Simulation summary

## amorphous Ga2O3 (a-Ga2O3), O atom (bonded to 3 Ga at 1.84 to 1.94 Å), quenched structure 8, no defects
LAK on r2SCAN geometries results
remark: such values missed their lab check; a learned potential made the glass
C_Q(¹⁷O): 5.89 MHz

## amorphous ternary oxide containing indium and zinc in a mole ratio of 1 to 5, O atom (bonded to 2 In and 3 Zn; 3.71 Å from the defect) at an O vacancy holding two H (charge +2; as one H on metal and a hydroxyl; the missing O was bonded to 2 In and 2 Zn; nearest metals Zn at 1.8 Å, In at 2.4 Å, In at 2.4 Å, Zn at 2.8 Å and Zn at 3.6 Å)
HSE06 on r2SCAN geometries results
remark: such values missed their lab check; a learned potential made the glass
C_Q(¹⁷O): -1.45 MHz